First-principles data

1. a-InGaZnO4, O atom (bonded to 3 Ga; 2.53 Å from the defect) at interstitial H (charge +1; as a hydroxyl; nearest metals Ga at 2.6 Å, In at 2.6 Å, Zn at 2.6 Å, Zn at 2.9 Å and Ga at 3.2 Å): HSE06 on r²SCAN geometries (remark: such values missed their lab check; a learned potential made the glass; includes a lasting rearrangement of the glass) C_Q (e²qQ/h) of ¹⁷O 6.34 MHz
2. amorphous In-Ga-Zn oxide (In:Ga:Zn = 3:1:2), O atom (bonded to 4 In at 2.10 to 2.34 Å), defect-free, quenched sample 7: r2SCAN meta-GGA (remark: such values missed their lab check; a learned potential made the glass) C_Q (e²qQ/h) of ¹⁷O 1.61 MHz, asymmetry parameter η of the electric field gradient tensor 0.39